Computed values

Crystal	Symmetry	System	Functional	Remark	Highest optical phonon frequency at Γ [cm⁻¹]
C4 O6	P2_1/c	pressure: 4 GPa	HSE06+D3(BJ)	without LO-TO splitting	1961
O4 Si1 Zn2	I-42m	-	PBEsol	without LO-TO splitting	892
Bi1 I1 Li2 O6	Fm-3m	-	LDA	without LO-TO splitting	669
Be1 Os1 Pb1	I4mm	-	PBEsol	without LO-TO splitting	465
Ga1 In3 P1 Sb3	R3m	-	PET-OMat-S (machine-learned potential)	without LO-TO splitting	286
Cu1 La2 Li1 O2 Te2	P-4m2	-	r2SCAN	without LO-TO splitting	426
O6 Te1 Ti1 Zn1	P312	-	PBEsol	without LO-TO splitting	653
L12 Au3Cu	-	under +2.4% shear between [110] and [001]	HSE06	without LO-TO splitting	158